Simulation summary

Task: estimate the optB86b-vdW on r2SCAN geometries result for dissolved Zn in MoC (P-6m2) (rich limits set by the pure elements or spontaneous vacancies, ignoring other compounds) (remark: the same calculation in r2SCAN missed its lab check).
Answer: equilibrium activation energy of diffusion by C vacancies, from its most stable site (Mo-rich) 4.32 eV and equilibrium activation energy of diffusion by C vacancies, from its most stable site (C-rich) 5.67 eV